Computed values

We ran DFT-r2SCAN on MgRh₂As in No. 123 and found that its unscreened Drude plasma frequency ħω_p is 5.82 eV, its minimum principal-axis bare plasma energy ħω_p,min is 4.99 eV, its lowest plasmon energy ħω_pl is 10.88 eV, its absorptance averaged over the solar spectrum in the opaque limit is 40 %, its T_vis of a 10 nm film is 20 % and its hyperbolic bandwidth is 0.00 eV.
We ran DFT-r2SCAN on CuAgIn₄ in No. 140 and found that its unscreened Drude plasma frequency ħω_p is 6.63 eV, its minimum principal-axis bare plasma energy ħω_p,min is 6.34 eV, its lowest plasmon energy ħω_pl is 11.20 eV, its Q_LSP (−ε′/ε″) at 633 nm is 1.1, its absorptance averaged over the solar spectrum in the opaque limit is 19 % and its T_vis of a 10 nm film is 14 %.